Computed values

r²SCAN gives chromium(II) oxide [P4₂/mmc] (constrained to the CuO lattice) an electronic density of states near the Fermi level (within about 0.2 eV) of 0.256 states/eV per atom, a mean magnitude of the group velocity on the Fermi surface of 5.122 10⁵ m/s, a spin polarisation in the vicinity of the Fermi level of -12.22 % and a maximum spin magnetic moment on a single atom of 3.170 μB.

rVV10 gives SnSbAs₂ [R3m] an electronic density of states near the Fermi level (within about 0.2 eV) of 0.541 states/eV per atom, a mean magnitude of the group velocity on the Fermi surface of 5.927 10⁵ m/s, a second-order elastic constant C11 of 72.62 GPa, a second-order elastic constant C12 of 32.23 GPa, a second-order elastic constant C13 of 18.70 GPa and a second-order elastic constant C33 of 35.95 GPa.

OFR2 gives SnAgAs [C2] an electronic density of states near the Fermi level (within about 0.2 eV) of 0.191 states/eV per atom.

r²SCAN predicts that MnPtFe4 [Cmmm] has an electronic density of states near the Fermi level (within about 0.2 eV) of 0.511 states/eV per atom, a spin polarisation in the vicinity of the Fermi level of -45.09 % and a maximum spin magnetic moment on a single atom of 3.714 μB.

r²SCAN gives HfCoNiSi3 [R3m] (+0.5% biaxial strain in the (0001) plane) an electronic density of states near the Fermi level (within about 0.2 eV) of 0.318 states/eV per atom, an energy relative to the unstrained structure of 0.590 meV atom⁻¹ and an average of the two in-plane principal stresses (tension taken as positive) of 1.412 GPa.

r²SCAN predicts that MoSnS₂Se₂ [Pm] (under 8 GPa pressure) has an electronic density of states near the Fermi level (within about 0.2 eV) of 0.426 states/eV per atom.

r²SCAN gives RuNiSrGe₂ [I-4m2] (+0.8% biaxial strain parallel to (100)) an electronic density of states near the Fermi level (within about 0.2 eV) of 0.326 states/eV per atom, an energy relative to the unstrained structure of 0.980 meV atom⁻¹ and an average of the two in-plane principal stresses (tension taken as positive) of 1.127 GPa.

GGA-PBEsol gives GaReMoC [P-3m1] an electronic density of states near the Fermi level (within about 0.2 eV) of 0.852 states/eV per atom.